Simulation summary

Crystal; Symmetry; Case; Method; Remark; Energy of substitution [eV]
AgCuInGaSe4; I-4; Zn incorporated on the Cu sublattice, sublattice concentration 1/4; DFT (PBEsol); -; 0.02
ZrTi5NbN7; Cm; O incorporated on the N sublattice (site 1 of 7), sublattice concentration 1/21; MACE-MPA-0 (machine-learned potential); -; -1.63
Nb6MoRu; I4/mmm; Ir incorporated on the Ru sublattice, sublattice concentration 1/4; r2SCAN meta-GGA; -; -0.62
ordered Zr3In0.5Al0.5; Pm-3; Ga incorporated on the Al sublattice, sublattice concentration 1/4; SevenNet-l3i5 (machine-learned potential); -; -0.16
YCu6O8Cl; Fm-3m; Zn incorporated on the Cu sublattice, sublattice concentration 1/12; DFT-LDA; doubtful: it includes the strain energy of another functional's geometry; -1.41
PtTa2S6; C2/m; Sb incorporated on the S sublattice (site 2 of 3), sublattice concentration 1/18; r2SCAN+D3(BJ); -; 2.27
Zr5Te6; P-3m1; Br incorporated on the Te sublattice (site 3 of 3), sublattice concentration 1/18; DFT (PBEsol); -; 0.17
Ag2GeSbS4; Pmn2_1; As incorporated on the S sublattice (site 2 of 3), sublattice concentration 1/16; SOGGA; doubtful: it includes the strain energy of another functional's geometry; 0.80
stannite Cu2ZnGeSe4; I-42m; Sn incorporated on the Se sublattice, sublattice concentration 1/16; r2SCAN meta-GGA; -; 2.14
HfCr6P4; P-6m2; Sb substituting for P (6-fold site), 1 in 12; DFT (PBEsol); doubtful: the cells may be in different spin or electronic states, so their differences needn't come from the stated change; 2.49
TaWSSe3; P3m1; Sc incorporated on the W sublattice (next to 6 Se), sublattice concentration 1/6; PET-MAD-S 1.6 (machine-learned potential); doubtful: it includes the strain energy of another functional's geometry; -1.38
ordered In0.5Al0.5P0.5Sb0.5; Pmc2_1; Ge incorporated on the Sb sublattice, sublattice concentration 1/8; PET-MAD-S 1.6 (machine-learned potential); -; 0.60
Sc4Pt2Zn; R-3m; Zr substituting for Sc (11-fold site), 1 in 16; r2SCAN meta-GGA; -; 0.61
MoSn3S4Te4; Cm; Bi substituting for Te (4-fold site), 1 in 8; r2SCAN+SOC; doubtful: it includes the strain energy of another functional's geometry; 0.42
TiFePt2; P4/mmm; Ni substituting for Fe, 1 in 8; DFT-LDA; doubtful: it includes the strain energy of another functional's geometry; -0.37
WAlC2; P3m1; N incorporated on the C sublattice (next to 1 Al and 3 W), sublattice concentration 1/18; rMS-RPBEl; doubtful: it includes the strain energy of another functional's geometry; -0.97
Hf2Zr2CN3; P3m1; Bi incorporated on the Zr sublattice (next to 6 N), sublattice concentration 1/8; r2SCAN meta-GGA; -; 7.28
Pt3Al; I4/mcm; Li substituting for Al, 1 in 8; HSE06 hybrid DFT; doubtful: the cell's symmetry or starting geometry may have kept it from a lower structure; 1.95
YHBrI; P-6m2; La incorporated on the Y sublattice (site 2 of 2), sublattice concentration 1/8; DFT-LDA; doubtful: it includes the strain energy of another functional's geometry; 0.07
beta-Li3TaO4; -; Nb incorporated on the Ta sublattice, sublattice concentration 1/4; vdW-DF; doubtful: it includes the strain energy of another functional's geometry; 0.74
V2WFe; Fm-3m; Mn substituting for V, 1 in 16; rev-vdW-DF2; doubtful: it includes the strain energy of another functional's geometry; 1.12
Ge; P4_32_12; Pb at a substitutional site (site 1 of 2), sublattice concentration 1/48; rVV10; doubtful: it includes the strain energy of another functional's geometry; 0.83
Na2PdH4; I4/mmm; Ag incorporated on the Pd sublattice, sublattice concentration 1/4; DFT (PBEsol); -; 2.21
ordered Mg0.75Zn0.25Se; P-43m; Sb incorporated on the Se sublattice, sublattice concentration 1/16; HSE06 hybrid DFT; doubtful: it includes the strain energy of another functional's geometry; 3.61
Al6P2As3Sb; Pm; S incorporated on the P sublattice (site 2 of 2), sublattice concentration 1/8; r2SCAN meta-GGA; -; 0.53
Ba4LaRu3O12; R-3m; Ir substituting for Ru (site 1 of 2), 1 in 6; r2SCAN meta-GGA; "not the ground state; doubtful"; 0.76
InAlP2; Pm; Cd substituting for In (site 3 of 3), 1 in 6; MACE-MPA-0 (machine-learned potential); -; 0.33
Mo2Ga2C; P6_3/mmc; Al incorporated on the Mo sublattice, sublattice concentration 1/16; DFT (PBEsol); doubtful; 0.97
SrGa4O7; C2/c; Sc incorporated on the Ga sublattice (site 2 of 2), sublattice concentration 1/8; MS1; doubtful: it includes the strain energy of another functional's geometry; -3.45
InCrO2; R-3m; Tl substituting for In, 1 in 7; DFT (PBEsol); -; 0.62
ordered Hf0.6Zr0.4Se1.2Te0.8; P3m1; Ta incorporated on the Zr sublattice (site 1 of 2), sublattice concentration 1/6; PET-OMat-S (machine-learned potential); doubtful: it includes the strain energy of another functional's geometry; 1.83
La3RuIn; R3c; Mg incorporated on the In sublattice, sublattice concentration 1/6; HSE06 hybrid DFT; doubtful: it includes the strain energy of another functional's geometry; 1.25